1. gaseous IrH(CH3O)(hfac)(CO), hfac: hexafluoroacetylacetonate: ωB97X-D3(BJ) dipole moment 1.39 D
2. gaseous Hf(CH3CH(CH3)O)3(N(SiH3)2): ωB97X-D3(BJ) dipole moment 2.04 D
3. gaseous MoH(O)(OSi(NH2)3)(acac)2, acac: acetylacetonate: ωB97X-D3(BJ) (remark: a species has a lower, rearranged form) dipole moment 4.67 D
4. gaseous SiI(OCH3)3: ωB97X-D3(BJ) dipole moment 0.32 D
5. gaseous Ga2(C2H6NO)2(Et)4 (C2H6NO has SMILES NCC[O-]), of the crystal in space group P21/c, Z = 2 (primitive cell), hypothetical packing adopted from the Al analogue: rev-vdW-DF2 dipole moment 0.00 D, lowest harmonic wavenumber 32 cm-1, mean Ga-O bond length 2.030 Å, mean Ga-C bond length 1.990 Å, mean Ga-N bond length 2.474 Å
6. gaseous BBr2SCH3: ωB97X-D3(BJ) dipole moment 2.36 D
7. gaseous Ba(thd)2(thf)4, corresponding to the crystal of space group C2/c with a primitive cell of 2 formula units: rev-vdW-DF2 dipole moment 0.38 D, mean Ba-O bond length 2.764 Å
8. gaseous Se(NH2)(NEt2), name: amido(diethylamido)selenium: ωB97M-V without VV10//ωB97X-D3(BJ) dipole moment 2.17 D
9. gaseous SiH2IOC(CF3)(CHC(CF3)(O)): ωB97X-D3(BJ) dipole moment 1.01 D
10. gaseous YCp2H, name: bis(cyclopentadienyl)hydridoyttrium: ωB97M-V without VV10//ωB97X-D3(BJ) dipole moment 2.45 D